Relaxed structures from a DFT study of the asymmetric 54.0° grain boundary (-2 -11 8)/(-4 -1 2) (Σ63) in fcc Cu

They can include metastable forms and reference structures, such as a clean host or a free molecule. Learned potentials proposed many of the starting structures, and made any amorphous part.

A form of the boundary (Cu232), relaxed in r2SCAN:
232
Lattice="6.6894 0 0.006 0 13.1378 0.0002 -3.2487 2.6925 30.5864" pbc="T T T"
Cu 1.927 2.413 0.154
Cu 0.47 11.453 0.207
Cu 5.726 7.307 0.364
Cu 4.329 3.144 0.553
Cu 1.421 8.04 0.746
Cu 2.857 12.171 0.651
Cu 0.007 3.868 0.975
Cu 5.265 12.893 1.046
Cu 3.799 8.789 1.148
Cu 2.405 4.606 1.305
Cu 0.965 0.486 1.468
Cu 6.198 9.51 1.49
Cu 4.778 5.343 1.713
Cu 3.382 1.196 1.792
Cu 1.894 10.241 1.919
Cu 0.471 6.077 2.064
Cu 5.75 1.917 2.326
Cu 4.289 10.98 2.341
Cu 2.854 6.828 2.461
Cu 1.435 2.659 2.638
Cu 0.006 11.69 2.7
Cu 5.228 7.549 2.776
Cu 3.852 3.397 3.011
Cu 2.402 12.407 3.136
Cu 0.945 8.298 3.197
Cu 6.188 4.119 3.464
Cu 3.321 9.054 3.623
Cu 4.817 13.126 3.594
Cu 1.897 4.852 3.731
Cu 5.72 9.724 3.926
Cu 0.545 0.684 4.011
Cu 2.952 1.439 4.146
Cu 4.234 5.572 4.185
Cu 1.423 10.507 4.397
Cu -0.038 6.381 4.468
Cu 5.219 2.122 4.942
Cu 2.394 7.116 4.919
Cu 3.757 11.258 4.871
Cu 0.872 2.899 5.148
Cu -0.478 11.814 5.15
Cu 4.769 7.736 5.172
Cu 3.306 3.562 5.47
Cu 0.476 8.588 5.666
Cu 5.641 4.514 5.906
Cu 1.345 5.244 6.052
Cu 2.79 9.377 6.099
Cu 2.258 1.195 6.301
Cu 5.233 9.842 6.312
Cu -0.072 0.681 6.403
Cu 1.775 11.935 6.52
Cu 4.283 13.058 6.456
Cu 3.636 5.582 6.918
Cu -0.437 6.71 7.034
Cu 1.896 7.494 7.321
Cu 1.85 3.39 7.395
Cu -0.516 2.803 7.481
Cu 4.256 7.858 7.451
Cu -0.597 11.662 7.571
Cu 3.87 2.158 7.785
Cu 3.633 10.894 7.841
Cu 1.2 9.978 8.022
Cu 1.243 1.273 8.433
Cu 1.244 5.54 8.444
Cu 5.521 4.947 8.57
Cu 5.55 9.432 8.716
Cu 5.572 13.774 8.69
Cu 3.2 13.059 8.881
Cu 3.246 4.287 9.111
Cu 3.025 8.761 9.175
Cu 0.686 7.862 9.401
Cu 0.839 12.231 9.403
Cu 0.763 3.477 9.575
Cu 5.025 7.16 9.723
Cu 5.079 11.59 9.844
Cu 5.112 2.81 9.856
Cu 2.741 2.082 10.197
Cu 2.674 6.489 10.192
Cu 2.705 10.899 10.209
Cu 0.252 5.715 10.648
Cu 0.342 10.088 10.559
Cu 0.296 1.309 10.678
Cu 4.609 5.011 11.011
Cu 4.595 9.373 11.008
Cu 4.596 13.748 11.001
Cu 2.232 13.04 11.35
Cu 2.221 4.29 11.41
Cu 2.176 8.647 11.432
Cu -0.183 3.534 11.845
Cu -0.205 7.905 11.755
Cu -0.162 12.273 11.766
Cu 4.113 7.182 12.145
Cu 4.127 2.808 12.184
Cu 4.13 11.563 12.175
Cu 1.749 2.084 12.56
Cu 1.723 6.458 12.568
Cu 1.743 10.842 12.55
Cu -0.642 10.096 12.924
Cu -0.66 1.339 12.969
Cu -0.664 5.73 12.98
Cu 3.645 9.372 13.339
Cu 3.644 13.751 13.342
Cu 3.648 5 13.355
Cu 1.243 8.642 13.741
Cu 1.264 13.025 13.715
Cu 1.262 4.272 13.752
Cu -1.137 7.913 14.116
Cu -1.125 12.288 14.107
Cu -1.139 3.54 14.151
Cu 3.167 2.807 14.526
Cu 3.17 7.186 14.505
Cu 3.168 11.564 14.507
Cu 0.782 2.076 14.904
Cu 0.778 6.459 14.916
Cu 0.779 10.832 14.892
Cu -1.611 1.346 15.295
Cu -1.617 5.732 15.311
Cu -1.604 10.099 15.272
Cu 2.689 4.999 15.698
Cu 2.69 9.372 15.673
Cu 2.686 13.755 15.685
Cu 0.3 4.267 16.082
Cu 0.298 8.645 16.084
Cu 0.301 13.023 16.064
Cu 4.607 12.291 16.438
Cu 4.593 3.543 16.483
Cu 4.606 7.917 16.473
Cu 2.226 7.189 16.849
Cu 2.206 11.559 16.837
Cu 2.204 2.806 16.874
Cu -0.176 2.08 17.247
Cu -0.177 6.458 17.25
Cu -0.18 10.831 17.235
Cu 4.132 10.1 17.609
Cu 4.128 14.491 17.62
Cu 4.11 5.735 17.665
Cu 1.725 4.989 18.039
Cu 1.745 9.373 18.021
Cu 1.719 13.746 18.029
Cu -0.661 4.267 18.414
Cu -0.645 8.649 18.444
Cu -0.659 13.023 18.405
Cu 3.651 12.297 18.744
Cu 3.63 3.558 18.824
Cu 3.673 7.926 18.835
Cu 1.236 2.791 19.24
Cu 1.292 7.183 19.157
Cu 1.247 11.541 19.179
Cu -1.128 2.082 19.588
Cu -1.126 6.458 19.581
Cu -1.141 10.82 19.578
Cu 3.216 10.115 19.941
Cu 3.172 14.522 19.911
Cu 3.127 5.742 20.03
Cu 0.763 4.932 20.381
Cu 0.794 9.342 20.397
Cu 0.728 13.749 20.392
Cu -1.611 4.24 20.746
Cu -1.644 13.02 20.733
Cu -1.557 8.671 20.867
Cu 2.706 12.353 21.015
Cu 2.629 3.599 21.186
Cu 2.782 7.968 21.188
Cu 0.443 7.069 21.414
Cu 0.223 11.543 21.478
Cu 0.269 2.772 21.708
Cu -2.104 2.057 21.899
Cu -2.082 6.399 21.874
Cu -2.053 10.884 22.02
Cu 2.224 10.29 22.146
Cu 2.226 14.558 22.156
Cu 2.268 5.852 22.568
Cu -0.165 4.936 22.748
Cu -0.402 13.673 22.804
Cu 4.065 4.168 23.018
Cu -0.788 7.973 23.138
Cu 3.985 13.028 23.108
Cu 1.619 12.441 23.194
Cu 1.572 8.336 23.268
Cu 3.906 9.12 23.555
Cu -0.168 10.248 23.672
Cu -0.815 2.772 24.133
Cu 1.693 3.896 24.069
Cu 3.54 15.149 24.186
Cu -1.765 5.988 24.277
Cu 1.21 14.635 24.289
Cu 0.679 6.454 24.49
Cu 2.123 10.587 24.537
Cu -2.172 11.317 24.684
Cu 2.992 7.243 24.923
Cu 0.162 12.269 25.119
Cu 3.946 4.017 25.44
Cu -1.301 8.095 25.417
Cu 2.597 12.932 25.441
Cu -1.751 13.709 25.647
Cu -0.288 4.573 25.719
Cu 1.074 8.715 25.67
Cu 3.506 9.449 26.121
Cu 2.045 5.324 26.192
Cu -0.766 10.259 26.404
Cu 0.517 14.391 26.443
Cu 2.923 15.146 26.578
Cu -2.252 6.106 26.663
Cu 1.571 10.979 26.858
Cu -1.349 2.704 26.995
Cu 0.147 6.777 26.967
Cu -2.72 11.711 27.125
Cu 2.523 7.532 27.393
Cu 1.066 3.424 27.453
Cu -0.384 12.434 27.579
Cu -1.76 8.282 27.813
Cu 3.462 4.14 27.89
Cu 2.033 13.172 27.951
Cu 0.614 9.003 28.128
Cu -0.821 4.85 28.249
Cu -2.282 13.913 28.263
Cu 2.997 9.754 28.525
Cu 1.574 5.59 28.67
Cu 0.086 14.635 28.798
Cu -1.31 10.488 28.876
Cu -2.73 6.32 29.099
Cu 2.504 15.345 29.121
Cu 1.064 11.225 29.284
Cu -0.33 7.042 29.442
Cu -1.797 2.937 29.543
Cu 3.461 11.962 29.614
Cu 2.048 7.79 29.843
Cu 0.612 3.66 29.938
Cu -0.861 12.686 30.036
Cu -2.258 8.524 30.225
Cu 2.998 4.378 30.382
Cu 1.541 13.418 30.435
Cu 0.096 9.261 30.586

A form of the boundary (Cu244), relaxed in r2SCAN:
244
Lattice="6.6894 0 -0.0002 0 13.1378 0.0002 -2.0411 6.449 32.1884" pbc="T T T"
Cu 3.345 6.569 0
Cu 1.933 2.41 0.135
Cu 0.463 11.46 0.24
Cu 5.725 7.314 0.392
Cu 4.318 3.14 0.564
Cu 2.858 12.177 0.632
Cu 1.422 8.038 0.734
Cu 0.021 3.856 0.925
Cu 5.243 12.896 1.067
Cu 3.806 8.78 1.155
Cu 2.409 4.596 1.312
Cu 0.955 0.487 1.436
Cu 6.188 9.527 1.546
Cu 4.789 5.336 1.702
Cu 3.351 1.208 1.855
Cu 1.897 10.241 1.891
Cu 0.486 6.057 2.049
Cu 5.734 1.914 2.264
Cu 2.87 6.809 2.438
Cu 4.272 10.975 2.362
Cu 1.451 2.647 2.625
Cu -0.027 11.718 2.744
Cu 5.253 7.559 2.84
Cu 3.836 3.37 3.046
Cu 0.957 8.271 3.146
Cu 2.381 12.43 3.103
Cu 6.216 4.082 3.38
Cu 3.34 9.021 3.624
Cu 4.747 13.142 3.599
Cu 1.922 4.835 3.774
Cu 5.712 9.784 4.027
Cu 0.452 13.884 3.953
Cu 4.3 5.58 4.128
Cu 1.442 10.476 4.303
Cu 2.871 1.447 4.367
Cu 0.016 6.283 4.462
Cu 5.218 2.128 4.824
Cu 2.42 7.041 4.876
Cu 3.797 11.236 4.898
Cu 0.936 2.905 5.103
Cu 4.79 7.785 5.286
Cu 6.16 11.999 5.282
Cu 3.302 3.627 5.52
Cu 0.522 8.472 5.508
Cu 1.91 12.664 5.52
Cu 5.694 4.369 5.791
Cu 2.909 9.267 6.103
Cu 1.484 5.137 6.268
Cu 4.221 13.322 6.367
Cu 5.223 9.987 6.502
Cu 3.847 5.777 6.585
Cu 0.988 10.625 6.633
Cu -0.093 14.165 6.584
Cu 2.349 1.717 6.842
Cu 6.237 6.505 6.862
Cu 4.664 2.604 7.32
Cu 2.035 7.365 7.306
Cu 0.375 3.388 7.483
Cu 4.388 7.949 7.741
Cu 0.074 8.612 7.803
Cu 5.751 11.979 7.841
Cu 1.443 12.678 7.812
Cu 3.329 11.138 7.885
Cu 2.697 3.766 8.34
Cu 5.319 4.831 8.432
Cu 0.908 5.866 8.786
Cu 3.349 6.035 8.929
Cu 1.055 14.803 8.891
Cu 0.878 10.533 8.962
Cu 5.396 14.136 8.956
Cu 5.122 9.854 9.118
Cu 2.734 8.964 9.31
Cu 3.076 13.53 9.319
Cu 0.409 3.833 9.901
Cu 4.677 3.138 10.043
Cu 0.463 12.694 10.005
Cu 0.372 8.289 10.051
Cu 4.681 7.609 10.242
Cu 4.789 12.01 10.214
Cu 2.406 2.534 10.637
Cu 2.468 11.299 10.56
Cu 2.225 6.912 10.751
Cu -0.158 6.072 10.993
Cu -0.084 10.52 11.149
Cu -0.052 14.884 11.079
Cu 4.176 5.343 11.237
Cu 4.232 9.785 11.423
Cu 4.303 14.178 11.384
Cu 1.815 4.684 11.752
Cu 1.87 9.126 11.81
Cu 1.937 13.472 11.779
Cu -0.592 3.927 12.163
Cu -0.585 8.308 12.259
Cu -0.51 12.722 12.26
Cu 3.772 3.223 12.548
Cu 3.734 7.577 12.584
Cu 3.809 11.988 12.584
Cu 1.31 6.873 12.988
Cu 1.423 11.294 12.969
Cu 1.388 15.647 12.963
Cu 5.61 6.102 13.327
Cu 5.673 10.525 13.417
Cu 5.685 14.905 13.391
Cu 3.245 5.391 13.697
Cu 3.291 9.791 13.766
Cu 3.316 14.178 13.755
Cu 0.862 4.674 14.115
Cu 0.894 9.081 14.14
Cu 0.936 13.468 14.154
Cu 5.174 3.943 14.524
Cu 5.167 8.317 14.548
Cu 5.221 12.725 14.569
Cu 2.802 3.222 14.914
Cu 2.773 7.589 14.913
Cu 2.837 11.992 14.936
Cu 0.376 6.863 15.293
Cu 0.443 11.273 15.316
Cu 0.427 15.64 15.319
Cu 4.674 6.123 15.679
Cu 4.718 10.523 15.726
Cu 4.729 14.909 15.722
Cu 2.294 5.403 16.072
Cu 2.324 9.794 16.094
Cu 2.353 14.184 16.116
Cu -0.082 4.678 16.466
Cu -0.071 9.064 16.462
Cu -0.027 13.465 16.51
Cu 4.22 3.947 16.869
Cu 4.204 8.314 16.872
Cu 4.271 12.725 16.895
Cu 1.811 7.595 17.252
Cu 1.874 11.998 17.275
Cu 1.845 16.365 17.274
Cu -0.573 6.863 17.62
Cu -0.519 11.271 17.64
Cu -0.527 15.644 17.664
Cu 3.711 6.119 18.035
Cu 3.754 10.506 18.049
Cu 3.785 14.913 18.073
Cu 1.331 5.41 18.434
Cu 1.356 9.796 18.422
Cu 1.402 14.197 18.491
Cu -1.038 4.682 18.797
Cu -1.026 9.062 18.771
Cu -0.963 13.485 18.861
Cu 3.26 3.941 19.225
Cu 3.225 8.293 19.22
Cu 3.337 12.714 19.201
Cu 0.839 7.599 19.604
Cu 0.914 12.011 19.605
Cu 0.875 16.364 19.64
Cu 5.158 6.865 19.928
Cu 5.233 11.279 19.929
Cu 5.239 15.66 20.025
Cu 2.71 6.115 20.41
Cu 2.777 10.461 20.378
Cu 2.833 14.903 20.437
Cu 0.345 5.409 20.804
Cu 0.416 9.802 20.765
Cu 4.731 9.068 21.039
Cu 0.471 14.245 20.951
Cu 4.7 4.703 21.109
Cu 4.806 13.515 21.195
Cu 2.422 12.676 21.438
Cu 2.179 8.288 21.628
Cu 2.241 17.054 21.551
Cu -0.033 11.978 21.946
Cu -0.142 7.577 21.975
Cu 4.275 11.298 22.137
Cu -0.03 16.449 22.145
Cu 4.184 6.894 22.183
Cu 4.238 15.755 22.288
Cu 1.571 6.058 22.87
Cu 1.913 10.623 22.878
Cu -0.475 9.733 23.07
Cu -0.748 5.451 23.232
Cu 3.769 9.054 23.227
Cu 3.593 4.784 23.297
Cu 1.298 13.552 23.259
Cu 3.739 13.721 23.402
Cu -0.672 14.756 23.756
Cu 1.95 15.821 23.848
Cu -1.104 7.608 24.348
Cu 1.318 8.449 24.303
Cu 3.204 6.909 24.376
Cu 4.574 10.975 24.386
Cu 0.26 11.638 24.447
Cu 4.272 16.199 24.705
Cu 2.613 12.222 24.883
Cu -0.017 16.983 24.868
Cu -1.59 13.082 25.326
Cu 2.298 17.87 25.347
Cu 4.741 5.422 25.604
Cu 3.66 8.962 25.555
Cu 0.8 13.81 25.603
Cu -0.575 9.601 25.687
Cu 0.427 6.265 25.821
Cu 3.164 14.451 25.92
Cu 1.738 10.32 26.085
Cu -1.046 15.218 26.397
Cu 2.737 6.923 26.668
Cu 4.125 11.115 26.681
Cu 1.345 15.96 26.668
Cu -1.513 7.588 26.906
Cu -0.142 11.802 26.902
Cu 3.711 16.682 27.085
Cu 0.85 8.351 27.29
Cu 2.227 12.546 27.312
Cu -0.57 17.46 27.364
Cu 4.632 13.304 27.727
Cu 1.776 18.141 27.821
Cu 3.205 9.111 27.885
Cu 0.347 14.007 28.06
Cu 4.195 5.704 28.235
Cu -1.064 9.803 28.161
Cu 2.726 14.752 28.414
Cu -0.1 6.446 28.59
Cu 1.308 10.566 28.565
Cu -1.569 15.505 28.808
Cu 3.69 11.316 29.042
Cu 2.266 7.158 29.085
Cu 0.812 16.218 29.142
Cu -0.606 12.028 29.348
Cu 4.674 7.869 29.444
Cu 3.196 16.941 29.563
Cu 0.375 8.612 29.827
Cu 1.777 12.778 29.75
Cu -1.086 17.673 29.924
Cu 4.161 13.53 30.139
Cu 2.75 9.346 30.297
Cu 1.296 18.379 30.334
Cu -0.141 14.251 30.487
Cu -1.541 10.06 30.642
Cu 3.692 19.1 30.753
Cu 2.238 14.991 30.876
Cu 0.841 10.807 31.033
Cu -0.596 6.692 31.122
Cu 4.626 15.731 31.263
Cu 3.225 11.549 31.454
Cu 1.789 7.41 31.556
Cu 0.329 16.448 31.624
Cu -1.078 12.273 31.797
Cu 4.184 8.127 31.948
Cu 2.714 17.177 32.053
